## D019 Ni₃Sn, (0001) slab, thickness t = 6.3 Å
SevenNet-l3i5 (machine-learned potential) results
surface energy per unit area: 1.29 J/m2

## Cd1 Mg1 O4 Zn2 (space group Cm, monoclinic), iron incorporated on the zinc sublattice (site 2 of 2), 1/8 substitution
DFT (PBEsol) results
remark: doubtful: the moment doesn't fit the electron count, so bands are partly filled on this k-mesh
total spin moment per cell: 4.544 μB
highest spin magnetic moment among all atomic sites: 3.773 μB

## Pb1 S2 Ta1 (space group P6₃/mmc, hexagonal)
DFT-LDA results
remark: doubtful
DOS within ~0.2 eV of EF: 0.346 states/eV per atom

## Hf1 O4 Zr1 (space group Pmmn, orthorhombic), (100) slab, thickness t = 3.6 Å
DFT (PBEsol) results
ionization potential: 6.14 eV